{"compound": "ferroelectric Pca2_1 Hf0.5Zr0.5O2(001) film sandwiched between Ti-terminated TiN(111) electrodes under short-circuit conditions", "system": "8 cation planes thick, ordered alloy, rock-salt TiN strained to fit the film, abrupt single-domain model, polarization counted from cubic fluorite, with V in place of all the outermost cations and 1/2 O added for each outermost cation at its top interface, polarized away from the top interface", "method": "PBEsol on r²SCAN+rVV10 geometries", "remark": "not checked against measurements; some inner layers became distorted; sensitive to spin", "out-of-plane electric field Ez inside the film (negative if antiparallel to P) [MV/cm]": -8.3}
{"compound": "short-circuited W(110)/HfO2(001)/W(110) capacitor with a polar Pca2_1 film", "system": "8 cation planes thick, bcc W strained to fit the film, abrupt single-domain model, polarization counted from cubic fluorite, with 1 O added for each outermost cation at its top interface, polarized toward the top interface", "method": "LDA on r²SCAN+rVV10 geometries", "remark": "not checked against measurements", "out-of-plane electric field Ez inside the film (negative if antiparallel to P) [MV/cm]": 0.2}
{"compound": "a shorted capacitor of tetragonal (P4mm) PbZr0.5Ti0.5O3 (001) between Rh-ended RhAl(001) electrodes", "system": "16 cation planes thick, ending in (Zr,Ti)O2 below and PbO above, ordered alloy, CsCl-type RhAl strained to fit the film, abrupt single-domain model, polarized toward the top interface", "method": "LDA on r²SCAN+rVV10 geometries", "remark": "not checked against measurements; the electrode is strained by up to 5.2%", "out-of-plane electric field Ez inside the film (negative if antiparallel to P) [MV/cm]": -1.4}
{"compound": "short-circuited Pt(001)/KNbO3(001)/Pt(001) capacitor with a tetragonal P4mm film", "system": "16-cation-layer film, bottom/top termination NbO2/KO, fcc-Pt strained to the film lattice, abrupt monodomain model, upward polarization obtained by spontaneous switching of the downward state", "method": "r²SCAN+rVV10", "remark": "not checked against measurements; a band edge is near the Fermi level in r2SCAN+rVV10, so carriers may spill into the film", "out-of-plane electric field Ez inside the film (negative if antiparallel to P) [MV/cm]": 0.2}